Calculated properties

Within BEEF-vdW on rev-vdW-DF2 geometries, an ordered monolayer of the thiol C7H8S (R-SH → RS* + ½ H2, R = benzyl) on bare Mo(110) surface (molecular coverage 3.58 nm⁻², 1 per periodic cell) (remark: this kind of calculation missed its lab check; such changes were mostly too negative) is found to have a Φ_coated − Φ_uncoated of -1.40 eV. gaseous TaCl3(OiPr)2⁻ (doublet, anion of: trichlorodiisopropoxotantalum) was studied in ωB97X-D3(BJ), where its Hirshfeld partial charge on tantalum equals 0.54 e, its min. signed Hirshfeld charge on one Cl atom equals -0.37 e, its maximum Hirshfeld atomic charge q_max(Cl) equals -0.32 e, its Hirshfeld charge on each isopropoxo ligand equals -0.26 e, its Hirshfeld spin population ρ_spin(Ta) equals 0.79 and its min. Hirshfeld spin on one Cl atom equals 0.05. Within PBEsol on HSE06 geometries, a substitutional vanadium atom in diamond (carbon) (charge 0, spin 1/2, about D2d symmetry, nucleus: C with 4 C at 1.53 to 1.55 Å, 4.37 Å from the atom with the most spin, mean of 8 alike) (remark: not a gapped ground state in this method) is found to have an A_iso(¹³C) of 1.16 MHz, an anisotropic ¹³C HFC A_aniso (A∥ = A_iso + 2A_aniso) of 0.23 MHz and a spin density integrated over the atom's Voronoi cell of 0.000 electrons. Within r2SCAN+rVV10, hexafluoroacetylacetone (enol) adsorbed on bare bixbyite In2O3(111) (coverage 0.56 per nm², intact) is found to have a shortest interfacial O-In bond, adsorbate O to substrate In of 2.22 Å and a shortest interfacial C-O bond, adsorbate C to substrate O of 1.41 Å. Within LAK on r2SCAN geometries, an O atom (of a hydroxyl; neighbours Ga at 1.88 Å (which has 5 O), Ga at 1.95 Å (4 O); H at 0.993 Å; 0.99 Å from the defect) at an O vacancy with two H 4.0 and 5.8 Å away (charge +2; as one H on metal and a hydroxyl; the missing O was bonded to 3 Ga; the metals nearest to the vacant site are Ga at 2.1 Å, Ga at 2.2 Å, Ga at 2.6 Å, Ga at 2.8 Å and Ga at 3.0 Å) in amorphous indium-gallium oxide (1:5 In:Ga) (remark: such values missed their lab check; a learned potential made the glass; includes a lasting rearrangement of the glass; the sign means little, as η is near 1) is found to have a ¹⁷O quadrupole coupling constant (C_Q) of -4.88 MHz and a quadrupolar asymmetry of 0.99. the reaction Al(hfac)(CH3)* → Al(CH3)* + hfac* on Al/Cu-terminated η2-CuAl(001) (axes b < c < a) (hfac: hexafluoroacetylacetonate) was studied in r2SCAN+rVV10//rev-vdW-DF2 (remark: the same calculation in rev-vdW-DF2 missed its lab check; a lower path, on which other bonds change too, may exist), where its activation barrier relative to the adsorbed reactant equals 2.19 eV. interstitial O in non-crystalline In-Ga oxide of metal ratio In:Ga = 3:1 was studied in DD-PBE0 (remark: a learned potential made the glass; not checked against measurements; it may sooner change its charge at some sites; a lower hop is often missed), where its standard deviation over sites of the lowest single-hop barrier (charge -2, the spare oxide ion moves on) equals 0.33 eV. Within B3LYP-D4/C-PCM, the second transition state in the aqueous cleavage of the Si-O bond of Si(OH)3-OGe(OH)3 (a cluster model of SiGe's oxide) by H2F3⁻ (3 further explicit waters, etchant at 1 mol/L, associative path; at this point: H transfer) is found to have a Si(central)–O(leaving) bond length of 1.837 Å and an absolute value of the imaginary frequency of 594 cm-1. Within transition-state theory on r2SCAN+rVV10, the reaction O-SnMe(NMe2)2* + O3 → O-Sn(NMe2)2(OOOMe)* (oxidant's insertion; following O-H* + SnMe(NMe2)3 → O-SnMe(NMe2)2* + HNMe2; the grafted Sn is bonded to one O of the surface) on OH-terminated α-cristobalite SiO2(101), 4.9 single SiOH/nm² (periodic surface cell, 1.63 nm²) (remark: not checked against measurements; a spin crossing wasn't calculated; a structure isn't fully relaxed; its electronic state is in doubt; one determinant describes ozone poorly; the surface has already gained unpaired spins) is found to have a log10 of the rate coefficient in s⁻¹ for crossing the barrier out of the adsorbed state at 100 °C of -0.5, a log10 of the rate coefficient in s⁻¹ for crossing the barrier out of the adsorbed state at 200 °C of 2.4, a log10 of the rate coefficient in s⁻¹ for crossing the barrier out of the adsorbed state at 300 °C of 4.2 and a log10 of the rate coefficient in s⁻¹ for crossing the barrier out of the adsorbed state at 400 °C of 5.5. A Re substitutional on Ti (Re_Ti) in cubic strontium titanate (Pm-3m) was studied in r2SCAN with HSE06 band edges (remark: a further charge may be stable), where its maximum stable charge state, q_max equals 3 e. SiCl2OC(CH3)(CHC(CH3)(O)) adsorbed on Co/Si-terminated CoSi2(110) was studied in optB88-vdW//rev-vdW-DF2 (remark: the same calculation in rev-vdW-DF2 missed its lab check), where its E_f vs. CH4(g), H2O(g), SiH4(g), HCl(g) and H2(g) equals 0.73 eV. the intermediate in the aqueous cleavage of the Ge-H bond of Ge(SiH3)3-H (a cluster model of SiGe) by OH⁻ with N(CH3)4⁺ (3 further explicit waters, etchant at 1 mol/L, its parts already together, direct path with no adduct; at this point: with the bond broken and a new group on the center) was studied in B3LYP-D4/C-PCM, where its Ge(central)–H(leaving) bond length equals 3.417 Å, its Ge–O distance to the incoming group equals 1.839 Å and its ∠(new ligand–central atom–leaving group) equals 40 °.